{"compound": "amorphous indium-gallium oxide (1:5 In:Ga)", "system": "O atom (bonded to 3 Ga; 3.40 Å from the defect) at interstitial H (charge -1; as H on metal; nearest metals Ga at 1.7 Å, In at 1.8 Å, Ga at 2.3 Å, In at 2.8 Å and Ga at 3.6 Å)", "method": "HSE06 on r2SCAN geometries", "remark": "such values missed their lab check; a learned potential made the glass; usually not the lowest form at this charge", "C_Q (e²qQ/h) of ¹⁷O [MHz]": 6.22}
{"compound": "CH2CCH + O → CHCCH + OH reaction with all species adsorbed on Ir(100)", "method": "harmonic transition-state theory on RPBE//rev-vdW-DF2", "log10 of the forward rate constant in site⁻¹ s⁻¹ at 200 °C and unit coverages": 3.1, "log10 of the forward rate constant in site⁻¹ s⁻¹ at 300 °C and unit coverages": 4.8, "log10 of the forward rate constant in site⁻¹ s⁻¹ at 400 °C and unit coverages": 6.0, "log10 of the backward rate constant in site⁻¹ s⁻¹ at 300 °C and unit coverages": 7.3}
{"compound": "GaAs(100)-(2×2), ending in As dimers with one H each", "system": "surface As atom (bonded to 2 Ga and As; 0.2 Å below the adsorbate-free surface's top heavy atom) beside reacted SiMe3(NMe2) (turned into C5H16NSi (with H from the slab, with no bond to the surface)), coverage 0.78 per nm²", "method": "r2SCAN+rVV10", "remark": "other products may be lower", "As-Ga bond length (min) [Å]": 2.46, "max. As-Ga bond distance [Å]": 2.47, "internuclear distance of the arsenic-arsenic bond [Å]": 2.51}
{"compound": "monoclinic Ga2O3", "system": "point defect S(O), charge state +2, 3-fold coordinated O site, C1 symmetry", "method": "r²SCAN", "S–O bond length at the defect [Å]": 1.693, "total spin magnetic moment [Bohr magnetons]": 0}
{"compound": "N2TaTi", "space_group": "I4_1/amd", "system": "Ga diffusing interstitially, ordered phase of the alloy", "method": "r²SCAN", "QTAIM charge of Ga in the ground-state configuration [e]": -0.57, "Ga magnetic moment in the lowest-energy configuration [Bohr magnetons]": 0, "ΔV_rel (ground state) [Å3]": 24.9, "closest Ga-N contact in the lowest-energy structure [Å]": 1.81}
{"compound": "B1 MgO with 1 of its Mg atoms replaced by Hf and 1 Mg site left vacant, in 16 formula units", "system": "most stable configuration found, cell and ions fully relaxed, I4/mmm symmetry", "method": "r2SCAN+rVV10", "remark": "not checked against measurements", "⟨Mg–X⟩ bond length [Å]": 2.099, "shortest Mg bond length [Å]": 1.973, "CN_eff(Mg)": 5.8, "largest magnesium shift from the ideal position [Å]": 0.14, "⟨Hf–X⟩ bond length [Å]": 2.064, "shortest Hf bond length [Å]": 2.037}
{"compound": "diamond(100)-(2×1), with one H on each dimer atom", "system": "etch step (*C)2(*CH)CH + O(g) → (*C)2(*CH)C• + OH(g) (O• taking H), 1.01 nm² cell", "method": "r2SCAN+rVV10", "remark": "this method missed its lab check on barriers; a spin crossing wasn't calculated; no saddle was found; other bonds change too; semilocal DFT tends to lower or remove radicals' barriers", "effective barrier including desorption, defined as the largest rise from any state to a later state [eV]": 1.11}
{"compound": "hydroxylated monoclinic HfO2(-111) surface with terminal and bridging OH densities of 2.3 and 2.3 nm⁻², respectively", "system": "reaction O-H* + WF6 → O-WF5* + HF (first ligand exchange), 1.31 nm² surface cell", "method": "transition-state theory on rev-vdW-DF2//r2SCAN+rVV10", "remark": "r2SCAN+rVV10 missed its lab check on barriers; other bonds change too", "log10 of the rate constant in s⁻¹ from the adsorbed state at 100 °C": 2.5, "log10 of the rate constant in s⁻¹ from the adsorbed state at 200 °C": 4.8, "log10 of the rate constant in s⁻¹ from the adsorbed state at 300 °C": 6.3, "log10 of the rate constant in s⁻¹ from the adsorbed state at 400 °C": 7.3}